HSE06 gives tetragonal Be2TeSe in I-42d, no. 122 a largest principal value of the lattice thermal conductivity tensor at 300 K (HSE06, phonon BTE) of 46.78 W/mK and a relative increase in HSE06 κph at T = 300 K with all elements monoisotopic of 63.7 %.